{"formula": "InTe", "sg": "No. 160", "case": "nanosheet, 3-layer", "xc": "PBEsol+D3(BJ)", "remark": "doubtful", "ionization energy [eV]": 4.84}
{"formula": "GeSe", "case": "Ge-site C in a sheet, biaxial ε∥ = +0.75%, doping level 1 in 16", "xc": "DFT (PBE)", "ionization energy [eV]": 5.22}